First-principles data

intermetallic HfZrCoIr [#216] by DFT (r2SCAN) → site-projected magnetic moment of Hf -0.04 μ_B, site-projected magnetic moment of Co 1.70 μ_B, site-projected magnetic moment of Ir 0.29 μ_B
thallium iron palladium bromide TlFe2PdBr8 [#8] by r2SCAN+U+rVV10 → site-projected magnetic moment of Pd -0.99 μ_B